{"formula": "oxygen vacancy near the a-Al2O3/a-InGaZnO4 interface", "case": "4.3 Å from interface 1 in a-Al2O3, coordinated by 4 Al", "xc": "DFT-HSE06", "remark": "one site in one model; one charge is only metastable; includes a wider rearrangement of the stack; a lower structure may be missing; this method missed its lab check; includes rebonding", "vertical level above valence band of amorphous InGaZnO4 (charge +1 to +2) [eV]": 2.12, "relaxation energy after the vertical transition (charge +1 to +2) [eV]": 1.89, "mass-weighted displacement ΔQ between the charge states (+2/+1) [amu^½ Å]": 16.4}
{"formula": "interstitial H near the a-SiO2/a-InGaZnO4 interface", "case": "1.9 Å from interface 2 in a-InGaZnO4, bonded to 1 O for q = +1 and to 1 O for q = -1", "xc": "DFT-HSE06", "remark": "one site in one model; a metastable level; the glass itself may hold the carrier; the H stays a proton, with its electrons on the stack's own atoms; this method missed its lab check; includes rebonding", "vertical level above valence band of amorphous InGaZnO4 (charge 0 to -1) [eV]": 3.53, "relaxation energy after the vertical transition (charge 0 to -1) [eV]": 1.39, "vertical level above valence band of amorphous InGaZnO4 (charge -1 to 0) [eV]": 0.75, "relaxation energy after the vertical transition (charge -1 to 0) [eV]": 1.40, "mass-weighted displacement ΔQ between the charge states (0/-1) [amu^½ Å]": 7.1}